{"compound": "N2 S1 Sc3", "space_group": "Immm", "method": "optB88-vdW", "density of states within about 0.2 eV of the Fermi energy [states/eV per atom]": 0.242}